First-principles data

Calculations on W on Si's site in 4H-SiC [P63mc] (4H polytype, quasi-cubic (k) Si site, charge +2) with HSE06 (partly with r2SCAN force constants) + T-matrix (remark: not checked against measurements; the defect's scattering is probably a little low; a charged defect's resonance can depend on the cell's size; from a small supercell, whose images affect the defect strongly) yield a minimum resonant phonon-scattering frequency, sharp or broad, from the phase shifts δ(ω) of 3.8 THz.
Calculations on the Ni_i defect in cubic AlSb (charge state q = 0) with PBEsol (partly with r2SCAN force constants) + T-matrix (remark: not checked against measurements) yield a minimum resonant phonon-scattering frequency, sharp or broad, from the phase shifts δ(ω) of 1.6 THz.
Calculations on the As_Mg defect in B1 MgO (q = +1) with PBEsol (partly with r2SCAN force constants) + T-matrix (remark: not checked against measurements; the defect's scattering is probably a little low; a charged defect's resonance can depend on the cell's size) yield a minimum resonant phonon-scattering frequency, sharp or broad, from the phase shifts δ(ω) of 4.8 THz.
Calculations on the Ti_B defect in cubic BAs [F-43m] (q = -1, 2 unpaired spins, Ti relaxed into an interstitial-vacancy-like geometry) with PBEsol (partly with r2SCAN force constants) + T-matrix (remark: not checked against measurements; leaves out scattering by the defect's spin or reorientation; from a small supercell, whose images affect the defect strongly; sensitive to a small gap between the defect's levels) yield a minimum resonant phonon-scattering frequency, sharp or broad, from the phase shifts δ(ω) of 3.0 THz.
Calculations on the Ir_Al defect in α-Al2O3 [R-3c] (charge state q = 0) with HSE06 (partly with r2SCAN force constants) + T-matrix (remark: not checked against measurements) yield a minimum resonant phonon-scattering frequency, sharp or broad, from the phase shifts δ(ω) of 4.8 THz.
Calculations on the Mo_i defect in cubic GaAs (charge state q = 0) with HSE06 (partly with r2SCAN force constants) + T-matrix (remark: not checked against measurements; from a small supercell, whose images affect the defect strongly) yield a minimum resonant phonon-scattering frequency, sharp or broad, from the phase shifts δ(ω) of 3.7 THz.
Calculations on Ge on In's site in ZnInGaO4 [R3m] (ordered model, charge +1) with r2SCAN + T-matrix (remark: not checked against measurements; the defect's scattering is probably a little low; a charged defect's resonance can depend on the cell's size; the real, disordered material conducts heat much less well) yield a minimum resonant phonon-scattering frequency, sharp or broad, from the phase shifts δ(ω) of 2.6 THz.
With r2SCAN + T-matrix, we obtain for the Ca_Zn defect in zincite (ZnO) (charge state q = 0) (remark: not checked against measurements) a minimum resonant phonon-scattering frequency, sharp or broad, from the phase shifts δ(ω) of 2.4 THz.
With HSE06 (partly with r2SCAN force constants) + T-matrix, we obtain for the Sb_Zr defect in monoclinic ZrO2 (q = +1) (remark: not checked against measurements; the defect's scattering is probably a little low; a charged defect's resonance can depend on the cell's size; the host's anharmonic force constants fit less well than usual) a minimum resonant phonon-scattering frequency, sharp or broad, from the phase shifts δ(ω) of 6.5 THz.
With PBEsol (partly with r2SCAN force constants) + T-matrix, we obtain for the Ta_B defect in zinc-blende BP (q = +2, with off-site relaxation of the tantalum atom) (remark: not checked against measurements; from a small supercell, whose images affect the defect strongly) a minimum resonant phonon-scattering frequency, sharp or broad, from the phase shifts δ(ω) of 3.0 THz.